Computed values

r2SCAN meta-GGA predicts that an O atom (bonded to 1 In, 1 Ga and 1 Zn at 1.85 to 2.11 Å) in low-density non-crystalline InGaZnO₄ (mass density 4.75 g/cm³) (pristine structure from quench run 1) (remark: such values missed their lab check; a learned potential made the glass) has a nuclear quadrupole coupling constant C_Q of ¹⁷O of 5.85 MHz and a ηQ of 0.55.